Calculated properties

HfWO5 (P-1) by r2SCAN+rVV10 => mean atomic volume 12.0 Å³ per atom
Y2Ca2O5 (R-3m, no. 166) by r2SCAN => density 4.50 g/cc, formation energy with respect to competing phases 60 meV per atom, atomisation energy per atom 6.48 eV/atom
V11MnN6H2 (Imm2, no. 44) by r2SCAN => enthalpy of formation -0.88 eV/atom
Ge2TaO6 (Pc, no. 7) by r2SCAN => enthalpy of formation -1.38 eV/atom
cubic LaAlO3 (Pm-3m), (310) surface by r2SCAN => surface formation energy 1.80 J m-2
HfAl2Te5 (C2/m, no. 12) by r2SCAN+rVV10 => enthalpy of formation -0.67 eV/atom
Ca2Ga(CN2)2N (P21) by r2SCAN => enthalpy of formation -0.85 eV/atom
ScAu2Al (P63/mmc) by r2SCAN => density 10.58 g/cc, atomisation energy per atom 4.37 eV/atom, density of states at the Fermi level 0.496 per eV per atom